First-principles data

Within r²SCAN+D3(BJ), MoReTaZrS8 (space group Pmm2) is found to have a formation energy of -1.16 eV atom⁻¹.
ZrHf5Se3 (space group R3) (in the Hf5ZrS3 lattice) was studied in MS-B86bl, where its DOS near E_F (about ±0.2 eV) equals 0.260 states/eV per atom.
Cs2SiS3 (space group C2/m) (under uniaxial strain of +3% in the [100] direction) was studied in r²SCAN, where its average electron effective mass equals 1.36 m0.
Within GGA-PBEsol, In2NiCu2Ag3 (space group R3m) (10 GPa) is found to have a DOS near E_F (about ±0.2 eV) of 0.288 states/eV per atom.
Within AM05, AlPt2Cr (space group P4/mmm) (in the CrPt2Ga lattice) is found to have a magnetization M of 0.00 μB/atom.
Within r²SCAN, SnAg3Pt4 (space group I4/mmm) ((110) in-plane biaxial strain of +2.4%) is found to have an E_strain of 13.61 meV/atom and an average in-plane stress (tensile positive) of 5.346 GPa.
HfTeSe4 (space group C2/m) was studied in MS2, where its hole effective mass (harmonic mean over directions) equals 0.172 m0.
GaAg5Mn2 (space group Pbam) was studied in r²SCAN (remark: not the ground state), where its bulk modulus K equals 96 GPa.
Within LAK, magnesium selenide (space group R-3m) is found to have an average electron effective mass of 0.27 m0.
Al2Co2Ir2CuHf (space group P-4m2) ((001) in-plane biaxial strain of +3%, no out-of-plane cell relaxation) was studied in GGA-PBEsol, where its DOS near E_F (about ±0.2 eV) equals 0.411 states/eV per atom, its E_strain equals 31.70 meV/atom and its average in-plane stress (tensile positive) equals 12.13 GPa.
CoMnB2 (space group Pmc21) was studied in HSEsol, where its DOS near E_F (about ±0.2 eV) equals 0.214 states/eV per atom, its spin polarization ratio near the Fermi energy equals 22.45 % and its maximum atom-resolved spin moment equals 2.938 μB.
VAg2PO6 (space group C2/m) ((100) in-plane biaxial strain of +1%) was studied in r²SCAN (remark: doubtful), where its average electron effective mass equals 4.09 m0.